- Ga on Al's site near the interface of amorphous Al2O3 on amorphous InGaZn4O7, 1.8 Å into the amorphous Al2O3 from interface 2, at a site bonded to 5 O: TASK (remark: one site in one model; shallow levels aren't counted) stable charge state across the a-InGaZn4O7 band gap 0.00 e